DFT results

Hf2ZrSe6 in #162, external pressure of 1.5 GPa
functional: PBE+D3(BJ)
lattice constant a: 6.392 Å
lattice constant c: 5.935 Å
density: 7.291 g/cm³
mean distance to the nearest neighbour: 2.657 Å
shortest distance from Zr to its first shell of neighbours: 2.674 Å
longest distance from Zr to its first shell of neighbours: 2.674 Å

BaCaTiSnO6 in I-4
functional: GGA-PBEsol
theoretical band gap: 2.68 eV

Nb2CN in #227
functional: GGA-PBEsol
volume: 10.8 Å³/atom

Ga2PAs in P-4m2
functional: SevenNet-l3i5+D3(BJ) (machine-learned potential)
shear modulus (Hill average): 34.54 GPa
Young's modulus (Hill average): 89.29 GPa
elastic constant C11: 125.3 GPa
elastic constant C12: 31.32 GPa
elastic constant C13: 56.86 GPa
elastic constant C33: 104.7 GPa

Ba2ZrMoO6 in #225, under uniaxial strain of -3.6% in the [111] direction
functional: r²SCAN
remark: doubtful
largest spin moment on one atom: 0.986 μB

NaY2FeO6 in #148, under uniaxial strain of +3% in the [0001] direction
functional: PBEsol+U
theoretical band gap: 1.15 eV

Ti2CrN3 in Immm, -0.8% biaxial strain in the (001) plane
functional: GGA-PBEsol
volume: 8.9 Å³/atom

ThVB4 in #65
functional: PET-MAD-S 1.6 (machine-learned potential)
remark: without LO-TO splitting
top optical phonon: 916 cm-1

Hf5N5O2 in #12, under uniaxial strain of -1.5% in the [010] direction
functional: GGA-PBEsol
volume: 11.2 Å³/atom

6H-SiC in P63mc
functional: rev-vdW-DF2
density: 3.187 g/cm³
mean distance to the nearest neighbour: 1.892 Å
lattice constant a: 3.090 Å
lattice constant c: 15.16 Å
shortest distance from Si to another atom: 1.891 Å
measured: density = 3.2 g/cm³ (α (6H)), a = 3.082, c = 15.112 Å (α)

Sb2O3 in #227, (001)-plane biaxial strain: +1%
functional: r²SCAN+D4
theoretical band gap: 3.44 eV
measured: unstrained Sb2O3 (senarmontite, Fd-3m): band gap = 4.2 eV

FeAl3B6O15 in #146
functional: PBE+U
energy of formation: -2.90 eV/atom